PET-OMat-S (machine-learned potential) gives C5 Si5 Sn1 Ta1 in P3 (+1.5% uniaxial deformation along [11-20]) an average volume per atom of 12 A^3/atom.
RPBE predicts that L12 NiAu3 in Pm-3m has an E$_{form}$ of 0.1 eV atom⁻¹.
PBE gives bcc Fe in Im-3m a Debye temperature derived from elastic moduli of 467.2 K. Experimentally, it has a Debye temperature of 467 K (bulk Fe, approximate value).
PBE predicts that Hf1 Pt1 Si1 in F-43m has an electron effective mass of 1.07 m_e.